Simulation summary

crystal & space group & system & theory & remark & result & measured \\
\hline
Hf5KSe8 & C2/m & - & r²SCAN & - & density 7.70 g/cm³; energy above competing phases 46 meV/atom; cohesive energy 5.25 eV/atom; states at Fermi level 0.30 per eV per atom & - \\
MoSb2Y6(10-10) & P-62m & - & r²SCAN & - & work function 3.11 eV & - \\
Ag8Al5F28K2Mn & P4/m & - & r²SCAN+rVV10 & - & shear modulus 22 GPa; Young's modulus 59 GPa & - \\
As4BeSi3Ta4 & Amm2 & - & r²SCAN & - & magnetic moment 0.00 μB/atom & - \\
F2O12Sr3Ta4 & R-3m & - & DD-RSH-CAM with spin-orbit coupling & - & calculated excess of the least direct gap over the band gap by DD-RSH-CAM 0.25 eV & - \\
Ge2S8Sr9(20-1) & P2 & - & r²SCAN & - & surface energy 0.37 J/m2 & - \\
Ti4Co7Ge & P-3m1 & (01-12) surface & r²SCAN & - & work function 3.90 eV & - \\
La3AlC & Imma & (010) surface & r²SCAN & - & surface energy 0.77 J/m2 & - \\
AlB6Fe7 & Amm2 & - & r²SCAN & the magnetic order is undecided & largest atomic moment 2.85 μB; magnetisation 1.01 T; size of the spin polarisation at Fermi level 19 %; lead of parallel spins over the best other order -9 meV per magnetic atom & - \\
AlLaLi2O4 & P3121 & - & r²SCAN+U ΔSCF, scaled to measurement & - & estimated energy of Ce³⁺'s lowest 4f-5d absorption 3.07 eV & - \\
Ba3O8 & Pmmm & - & r²SCAN & - & shear modulus 17 GPa; Young's modulus 44 GPa & - \\
α-sodium ferrite & R-3m & - & r²SCAN & - & formation energy -1.74 eV/atom & formation enthalpy -698 kJ/mol (trigonal, 298 K) \\
Mg7Cd5O12 & P-3m1 & gap: HSE06, wavelength: 589, thickness: 500 & r²SCAN with independent particles and HSE06's gap, at long wavelengths & - & long-wave refractive index by independent particles 1.99; long-wave birefringence by independent particles 0.052 & - \\
Bi2O3 & P21/m & - & r²SCAN+D4 & - & formation energy -1.22 eV/atom & Bi2O3 (P21/c): formation enthalpy -577 kJ/mol (298 K) \\
GeNi2Sb & P-6m2 & - & r²SCAN & - & shear modulus 54 GPa; Young's modulus 144 GPa & - \\
Ge2Ni3 & P63/m & - & r²SCAN & - & bulk modulus 175 GPa & - \\
scandium(III) chromate & P-1 & - & r²SCAN+rVV10 & - & formation energy -2.40 eV/atom & - \\
Ge7HfSe16 & P-4 & - & r²SCAN+rVV10 & - & bulk modulus 22 GPa & - \\
antiperovskite CNi3Zn & - & - & r²SCAN & - & calculated band gap 0.00 eV & - \\
GePt7 & I4mm & - & r²SCAN & - & magnetic moment 0.00 μB/atom & - \\
Be2SiTa3(101) & Fddd & - & r²SCAN & - & work function 4.71 eV & - \\
CuNbMo2Se6 & Cmc21 & - & r²SCAN+rVV10 & - & formation energy -0.75 eV/atom & - \\
monoclinic tungsten(IV) oxide & P21/c & - & r²SCAN+U & - & largest atomic moment 0.64 μB; magnetisation 0.00 T; lead of parallel spins over the best other order -169 meV per magnetic atom & - \\
Zr2N2Te & P42/nmc & - & r²SCAN & - & shear modulus 41 GPa; Young's modulus 111 GPa & - \\
tetragonal lanthanum orthovanadate & - & interstitial hydrogen & derived from the study of a defect (r²SCAN, against HSE06's band edges), and from the study of self-trapping (r²SCAN, with the carrier's self-interaction removed) & - & cost of replacing a hole by a proton -1.76 eV & - \\
RbKNb2Te4 & P-3m1 & - & r²SCAN+rVV10 & - & calculated band gap 0.81 eV & - \\
Cl6NaRb3Sr & R-3c & - & HSE & - & calculated least direct gap 6.48 eV & - \\
CuHfInS3 & Cmcm & - & r²SCAN+rVV10 & - & density 6.14 g/cm³; energy above competing phases 36 meV/atom; cohesive energy 4.88 eV/atom & - \\
As2HgMgSr & P3m1 & - & r²SCAN & - & volume 25.4 Å³/atom & - \\
K2LiVO4 & C2/m & - & r²SCAN & - & density 2.77 g/cm³; energy above competing phases -13 meV/atom; cohesive energy 4.86 eV/atom & - \\
Ni3Sn4(001) & C2/m & - & r²SCAN & - & adsorption energy of H by r2SCAN -0.18 eV; adsorption energy of CO by r2SCAN -1.57 eV; adsorption energy of H less that of CO by r2SCAN 1.39 eV & - \\
Ba2Th3O8 & P-1 & - & HSE & - & volume 18.8 Å³/atom & - \\